AlSbSnTe4 (space group No. 160)
functional: optPBE-vdW
calculated energy gap: 0.00 eV

AlB4Mo (space group No. 191), ε = -2.4% along [1-100], all other strain components zero
functional: HSE
calculated energy gap: 0.00 eV

Bi3InS6 (space group No. 160), +4.5% isotropic strain within the (0001) plane
functional: N12
calculated energy gap: 0.66 eV

B2 AuMg (space group Pm-3m), +2.25% biaxial strain in the (001) plane
functional: r²SCAN
calculated energy gap: 0.00 eV

Au4LaPd6Sr (space group No. 71)
functional: r²SCAN
calculated energy gap: 0.00 eV

CuPt-type In0.5Ga0.5P
functional: HSE
calculated energy gap: 1.52 eV
measured: band gap 1.8 eV (CuPt-ordered, 298 K, approximate, spontaneously ordered sample)

GaMg2NaO4 (space group No. 121)
functional: HSE
calculated energy gap: 4.82 eV

Zr2Nb4C3 (space group P-3m1), on the lattice of Ti2Nb4C3
functional: HSE
calculated energy gap: 0.00 eV

Hf5Zr3S4 (space group Cm)
functional: r²SCAN
calculated energy gap: 0.00 eV

Al2Ba3MoO9 (space group No. 164), at p = 2 GPa
functional: HSE
calculated energy gap: 3.20 eV

orthorhombic potassium metaniobate, +2.25% shear, axes [001] and [100]
functional: HISS
calculated energy gap: 4.21 eV

ordered SnS0.25Se0.25Te0.5 (space group No. 160), using the Pb4SSeTe2 cell parameters
functional: GGA-PBEsol
calculated energy gap: 0.21 eV

Rh7Ti (space group No. 225), +3% isotropic strain within the (001) plane
functional: r²SCAN
calculated energy gap: 0.00 eV

Hf3WCN3 (space group Amm2)
functional: r²SCAN
calculated energy gap: 0.00 eV

AuCl2CsIRb3 (space group No. 6)
functional: vdW-DF-cx
calculated energy gap: 3.34 eV

NbO4Ti (space group No. 119), uniaxially strained by -1% along [001]
functional: PBEsol+DMFT
calculated energy gap: 0.00 eV